Calculated properties

amorphous InGaZnO4 (cooled at 3 K/ps), In atom (bonded to 5 O; to 6 O without the defect; 2.29 Å from the defect) at an O vacancy (charge +2; the missing O was bonded to 3 In; nearest metals In at 1.9 Å, In at 2.3 Å, In at 2.3 Å, Ga at 3.0 Å and Ga at 3.5 Å) by r2SCAN (remark: not checked against measurements; a learned potential made the glass; without the cell's charged background, about 0.2 eV higher per unit of positive charge; with the core hole its sign may differ) → initial-state In 1s binding energy relative to the average for indium in the defect-free film 0.48 eV, initial-state ΔBE(In 1s) vs. the same atom without the defect 0.36 eV